Computed values

DFT-r2SCAN predicts that the (41-50) surface of Li3Au4 [R-3] (slab: large) has an adsorption energy of H by r2SCAN of -0.16 eV, an adsorption energy of S by r2SCAN of -1.24 eV and an adsorption energy of H less that of S by r2SCAN of 1.07 eV.